First-principles data

Compound, Space group, Theory, Remark, E_form [eV/atom]
IrAgCuAl9, P4mm, PBEsol, -, -0.1
ScRuGe2, Fm-3m, PBE, -, -0.4
Cs3Cl2Br, P-3m1, PET-OMat-S (machine-learned potential), -, -2.0
WAsI, P-6m2, PET-OMat-S (machine-learned potential), doubtful: it includes the strain energy of another functional's geometry, 0.5
PbGe3, P6_3mc, PBEsol, doubtful: it includes the strain energy of another functional's geometry, 0.2
ScCu2InO4, P-3m1, r2SCAN, -, -2.0
In2AuSb3, P-3m1, PBE, -, 0.0
SiIn, F-43m, PBE, -, 0.5